loss of one Cl ligand from Al(N(CH₃)₂)Cl₂* to form Al(N(CH₃)₂)Cl* and Cl* on NiAl(100) with Al termination / harmonic transition-state theory on RPBE//rev-vdW-DF2 / log10 of the rate constant of the forward reaction in s⁻¹ at 200 °C 10.5 / log10 of the rate constant of the forward reaction in s⁻¹ at 300 °C 10.9 / log10 of the rate constant of the forward reaction in s⁻¹ at 400 °C 11.2 / log10 of the reverse rate constant in s⁻¹ at 300 °C, per site at unit coverages 8.5 / log₁₀ of the surface reaction probability per collision from the gas phase at 300 °C 0.0
near-interface interstitial H atom in the Al₂O₃-on-Al₀.₂₅Ga₀.₇₅N(0001) stack, 5.0 Å into the Al0.25Ga0.75N from interface 2, the N face, (000-1), of Al0.25Ga0.75N against Al2O3, bonded to 1 N at charge +1, bonded to 2 Al + 1 Ga at charge -1 / hybrid DFT (HSE06) (remark: one site in one model; this method missed its lab check) / (+1/-1) charge transition level above the VBM of Al₀.₂₅Ga₀.₇₅N 3.17 eV / E_CBM(Al₀.₂₅Ga₀.₇₅N) − ε(+1/-1) 0.55 eV / Fermi level above the amorphous Al₂O₃ VBM at which charge states +1 and -1 have equal formation energy 4.21 eV / E_CBM(a-Al₂O₃) − ε(+1/-1) 1.22 eV
Al1 Os1 [Pm3̄m, cubic], yttrium diffusion via vacancies, Al-site substitutional–vacancy pair, vacancy also on the Al site / DFT (r2SCAN) (remark: this method missed its lab check; an upper bound) / diffusion activation energy at constant vacancy concentration 3.77 eV
bare amorphous Al2O3, surface Al atom (bonded to 3 O, and to Cl of the adsorbate; 0.2 Å below the adsorbate-free surface's top heavy atom) beside intact adsorbed SiMe3Cl, coverage 0.90 per nm² / r²SCAN on r²SCAN+rVV10 geometries (remark: one small patch, and a learned potential made the glass; at best metastable, as a reacted form is lower) / Al Bader charge (ground state) 2.46 e / final-state Bader charge of Al, including the core-hole charge 2.86 e
amorphous In-Ga-Zn-O (In:Ga:Zn = 1:4:1), Ga atom (bonded to 4 O at 1.82 to 1.88 Å) (the 2nd highest in coupling of 3 such), non-defective cell, melt-quench realization 6 / LAK on r²SCAN geometries (remark: such values missed their lab check; a learned potential made the glass; the sign means little, as η is near 1) / ⁷¹Ga C_Q 11.7 MHz
bare rutile TiO2(110), Cl atom (in Cl3Ti; bonded to Ti) of the adsorbed product of the step TiCl4 → TiCl3* + Cl*, coverage 0.87 per nm² / PBEsol ΔSCF on r²SCAN+rVV10 geometries (remark: its lab check passed, but had no case like this; the product may have lower forms) / BE(Cl 2p3/2) relative to E_vac of the surface prior to adsorption (single-line experimental calibration) 204.13 eV
MgO(111) after hydroxylation, with a bridging OH density of 13.1 nm⁻², etch step *Mg + *OH + HCl(g) + H2O(g) → *Mg-Cl + H2O(g) + H2O(g) (HCl turning OH into H2O, with H2O as the proton's relay), 0.91 nm² surface cell / r²SCAN+rVV10 / product Mg-Cl bond length (new bond) 2.62 Å
Ru [P63/mmc], randomly placed Sb atoms on Ru sites, 3.1 per 100 lattice sites / DFT (PBEsol) / typical Sb–Sb NN distance 3.78 Å / typical distance d(Sb–Ru) to the closest Ru atom 2.68 Å / typical Ru–Ru NN distance 2.60 Å
reaction TaHCp2(NH)* → TaCp2(NH)* + H* on N-terminated ε-TaN(10-11) / harmonic transition-state theory on rev-vdW-DF2 (remark: this method missed its lab check on barriers) / log10 of the rate constant of the forward reaction in s⁻¹ at 200 °C 12.1 / log10 of the rate constant of the forward reaction in s⁻¹ at 300 °C 12.4 / log10 of the rate constant of the forward reaction in s⁻¹ at 400 °C 12.5 / log10 of the reverse rate constant in s⁻¹ at 300 °C, per site at unit coverages 8.0
amorphous In-Ga-Zn-O (In:Ga:Zn = 1:1:2), O atom (bonded to 2 In and 1 Ga; 3.68 Å from the defect) at interstitial H (charge +1; as a hydroxyl; nearest metals Zn at 2.4 Å, In at 2.6 Å, In at 2.7 Å, Zn at 2.9 Å and Zn at 3.0 Å) / DFT (r2SCAN) (remark: not checked against measurements; a learned potential made the glass; without the cell's charged background, about 0.2 eV higher per unit of positive charge; with the core hole its sign may differ) / O 1s BE shift (initial state only) vs. mean O BE of the defect-free film 0.26 eV / initial-state contribution to the O 1s binding energy shift, referenced to the same atom with no defect present 0.26 eV
HfO₂/SiO₂/(001) Si heterostructure, Hf atom (bonded to 6 O at 1.95 to 2.47 Å; 2.5 Å from the defect's centre; 0.6 Å into the amorphous HfO2 from the SiO2/HfO2 interface nearest the channel's upper face) at an O vacancy (charge 0; 1.6 Å into the amorphous HfO2 from the SiO2/HfO2 interface nearest the channel's upper face) in a stack / HSE06 ΔSCF (remark: atoms' shifts narrowly missed their lab check; one small model of the interface; atoms move off their sites; the defect has rebonded away from its first site; without the defect, a final state kept from drawing electrons into an empty level; a final state kept from drawing electrons into an empty level; the frozen core made Hf's shifts 21% too large in test molecules) / Hf 4f core-level shift relative to the same atom in the defect-free structure -0.69 eV
amorphous In-Ga-Zn-O (In:Ga:Zn = 3:1:1), Ga atom (bonded to 5 O; to 4 O without the defect; 3.60 Å from the defect) at an O vacancy with one H 2.8 Å away (charge -1; as H on metal; the missing O was bonded to 3 In; the metals nearest to the vacant site are In at 1.6 Å, In at 1.8 Å, In at 2.3 Å, In at 3.2 Å and Ga at 3.6 Å) / DFT (r2SCAN) (remark: not checked against measurements; a learned potential made the glass; it may ionize in a larger cell; metals trap two of the electrons, and in HSE06 such forms are almost never as stable as charge +1; without the cell's charged background, about 0.2 eV higher per unit of positive charge; with the core hole its sign may differ) / Ga 1s BE shift (initial state only) vs. mean Ga BE of the defect-free film -0.18 eV / initial-state contribution to the Ga 1s binding energy shift, referenced to the same atom with no defect present 0.04 eV